DFT results

* BaYP2O8 (P-3m1), Si substituting for P, 1 in 6: DFT (r2SCAN) density of states within about 0.4 eV of the Fermi level 0.785 states/eV per atom
* MgPb4S2Se3 (R3m), (11-20) face, 4.2 Å thick film: r2SCAN+rVV10 (remark: doubtful: the cells may differ in a second way, such as a distortion that only some of them made, so their differences needn't come from the stated change) electron affinity 2.9 eV